Task: estimate the PBEsol result for indium gallium aluminum oxide (In2GaAlO6) (R3) (+1.2% isotropic strain within the (0001) plane).
Answer: average volume per atom 11 Å^3/atom

Q: What does PBEsol give for W2MoO9 (Cmmm)?
A: The average volume per atom is 15 Å^3/atom.